DFT results

Within PBEsol, adsorbed atomic F on the (111) surface of Rh [Fm-3m] (unreconstructed, with the B step (close-packed, with a triangular microfacet), on the vicinal (332) surface with terraces 12.3 Å wide, one F per 8.0 Å of step, with F in the terrace's middle, bonded to 1 Rh of the terrace) (remark: not checked against measurements; on a coarse k-mesh; may be a saddle) is found to have a site energy referenced to the most favourable position at the centre of the terrace of 0.17 eV.